When CHOH(a) → CH(a) + OH(a) on the ruthenium (10-11) surface is calculated with rev-vdW-DF2, the d_TS(C-O), breaking bond is 1.81 angstrom, the imaginary frequency of the transition state (magnitude, rigid slab) is 403 cm⁻¹, the transition-state net Bader charge of the adsorbate is -0.60 e and the ZPE(TS) − ZPE(reactant state) is -0.06 eV.

We ran HSE06 on r2SCAN geometries on an O atom (bonded to 2 In and 1 Ga; 2.95 Å from the defect) at an O vacancy holding two H (charge +2; as one H on metal and a hydroxyl; the missing O was bonded to 3 In and 1 Zn; nearest metals Zn at 1.7 Å, In at 2.2 Å, In at 2.3 Å, In at 2.5 Å and Zn at 3.0 Å) in amorphous InGaZnO4 (remark: such values missed their lab check; a learned potential made the glass) and found that its ¹⁷O quadrupolar coupling constant C_Q is 4.52 MHz.

When L12 Al3Zr (Pm-3m) is calculated with LAK (remark: not checked against measurements), the product of bulk resistivity and electron mean free path, ρ₀λ, for constant mean free path is 9.78 ×10⁻¹⁶ Ω m².

We ran HSE06 on r2SCAN geometries on an O atom (bonded to 2 Ga and 1 Zn; 3.38 Å from the defect) at an O vacancy (charge 0; the missing O was bonded to 3 Ga; nearest metals Ga at 1.5 Å, Ga at 1.9 Å, Ga at 2.5 Å, Ga at 3.1 Å and Ga at 3.5 Å) in non-crystalline Ga-Zn oxide of metal composition Ga:Zn = 5:1 (remark: such values missed their lab check; a learned potential made the glass) and found that its ¹⁷O quadrupolar coupling constant C_Q is 5.61 MHz.

We ran rev-vdW-DF2 on the decomposition of surface-bound CH2C(O)CHCHCHCH to surface-bound CH2C(O)CHCCHCH and hydrogen adatom on Rh(111) and found that its d_TS(C-H), breaking bond is 1.60 angstrom, its imaginary frequency of the transition state (magnitude, rigid slab) is 798 cm⁻¹, its transition-state net Bader charge of the adsorbate is -0.76 e and its ZPE(TS) − ZPE(reactant state) is -0.15 eV.

When an N dangling bond bonded to three Ga, close to the interface of Si3N4 on polar GaN faces (0.9 Å into the GaN from interface 2, the N face, (000-1), of GaN against Si3N4, total charge 0, reaction: N• + H2 → N-H + H) is calculated with r2SCAN+rVV10 + transition-state theory with a kT/h prefactor (remark: one path at one site in one model; the released atom ends up bonded, not free; an end point may not be fully relaxed; not checked against measurements), the log10 of the zero-point-energy-corrected forward reaction frequency in Hz (s⁻¹) at 125 °C is 10.6, the log10 of the zero-point-energy-corrected forward reaction frequency in Hz (s⁻¹) at 400 °C is 11.8, the log10 k_r (s⁻¹, ZPE-corrected, T = 125 °C) is 4.5 and the log10 k_r (s⁻¹, ZPE-corrected, T = 400 °C) is 8.2.

When Br in place of one Al atom 4.1 Å below the Al/Co-terminated CoAl(110) surface is calculated with r2SCAN+rVV10 on rescaled rev-vdW-DF2 geometries (remark: the same calculation in rev-vdW-DF2 missed its lab check on pure metals; the slab may have a lower magnetic state), the substitution energy of Br for Al (Br referenced to gas-phase HBr minus ½ H2, Al to solid Al) is 6.35 eV.

When Ruddlesden-Popper Sr2TiO4 with 2 Al for Ti and 1 O vacancy in 4 formula units (lowest arrangement found, stress-free, space group Cmmm, the ideal Ruddlesden-Popper cell's axes a ≤ b, single domain at 0 K and fixed strain) is calculated with r2SCAN+rVV10 with PBEsol's Born charges and ε∞ (remark: this method missed its lab check), the effective dielectric constant along the a axis over a ±1 MV/cm field range is 38.4, the ΔP_a at E = 1 MV/cm is 3.31 μC/cm² and the energy stored per unit volume at 1 MV/cm in the a direction is 1.63 J/cm³.